{"formula": "charge-compensated Tb-doped HfO2, space group Pbcn (No. 60), 6.25% cation-site doping, 1.56% of O sites vacant", "case": "stress-free, one quasi-random Hf30Tb2O63 cell", "xc": "PBEsol", "remark": "not checked against measurements", "shortest axis of the pseudocubic unit cell [angstrom]": 4.960, "intermediate pseudocubic lattice constant [angstrom]": 5.200, "longest cell edge in the pseudocubic setting [angstrom]": 5.658}